Simulation summary

| Crystal | Space group | Functional | Field gradient Vzz (Sr) [×10²¹ V/m²] | Field gradient's asymmetry (Sr) | Quadrupole coupling size (Sr) [MHz] | Highest NQR line (Sr) [MHz] |
|---|---|---|---|---|---|---|
| Sr-Rh compound Sr8Rh5 | Pm-3m, #221 | DFT-r2SCAN | -3.99 | 0.00 | 29.4 | 4.90 |